Calculated properties

| Compound | Symmetry | Case | Method | Density of states within about 0.4 eV of the Fermi energy [states/eV per atom] |
|---|---|---|---|---|
| η2-AlCu | C2/m | Zn substituting for Cu (site 2 of 3), 10% Zn | DFT (r2SCAN) | 0.208 |
| Zr2CuSe4 | I41/amd | - | vdW-DF-cx | 0.382 |